uncovered β-Mo₂N (001) surface, ordered monolayer of the thiol C6H6S (R-SH → RS* + ½ H2, R = phenyl), 3.69 molecules per square nanometre, with 2 in the computational cell by rev-vdW-DF2 (remark: not checked against measurements; r2SCAN+rVV10's magnetism here may be an artefact) → substrate workfunction (WF) before SAM deposition 4.14 eV